cubic Hf3 Sn1 in Pm-3n by PBEsol (remark: without LO-TO splitting) => maximum zone-center phonon frequency (no LO-TO splitting) 206 cm-1